HISS run on PtNi2Sn4 (R-3m, #166), (10-11) surface plane, 10.7 Å film finished: calculated energy band gap = 0.00 eV